Calculated properties

1. the reaction Ru(cymene)(tmm)(g) + 38 O3(g) → Ru(s) + 14 CO2(g) + 38 O2(g) + 10 H2O(g), cymene: p-cymene, tmm: trimethylenemethane: ωB97M-V with measured sublimation enthalpies (remark: this method missed its lab check) 298 K reaction enthalpy -154.45 eV
2. reaction Mo(PhMe)2(g) + 3 (CH3)3CNH2(g) → Mo(s) + 3 CH3C(CH2)CH3(g) + 3 CH3CN(g) + 4 C2H4(g): ωB97M-V with measured sublimation enthalpies (remark: this method missed its lab check) 298 K reaction enthalpy 5.00 eV
3. reaction 1/2 [RhCl(PF3)2]2(g) + 1/10 Si2H6(g) → Rh(s) + 2 PF3(g) + 1/5 SiCl2(g) + 3/5 HCl(g): ωB97M-V with measured sublimation enthalpies (remark: this method missed its lab check) 298 K reaction enthalpy 0.52 eV